Calculated properties

According to r²SCAN+D3(BJ), InGa3Se3S (P3m1) (+1% biaxial strain in the (0001) plane) has a hole effective mass (harmonic mean over directions) of 0.307 m_e, a ΔE vs. the undeformed cell of 1.690 meV/atom and an average in-plane stress (tensile positive) of 1.125 GPa.

At the mBJ level, lithium metathioborate (R3m) (at 4 GPa) shows a hole effective mass (harmonic mean over directions) of 0.909 m_e.

According to PBEsol, YAlN2 (P3m1) has a hole effective mass (harmonic mean over directions) of 1.889 m_e.

According to PBEsol, ZrPbO2Se (P4/mmm) (at 20 GPa) (remark: doubtful: the cells may differ in a second way, such as a distortion that only some of them made, so their differences needn't come from the stated change) has a hole effective mass (harmonic mean over directions) of 0.117 m_e.